Computed values

compound  symmetry  theory  G [GPa]  Young modulus [GPa]
MnSc7V8O32  #1  DFT (r2SCAN)  45  122